Simulation summary

formula	symmetry	theory	formation energy [eV/atom]
NaAuPb	Fmmm	PET-OMAD-S (machine-learned potential)	-0.2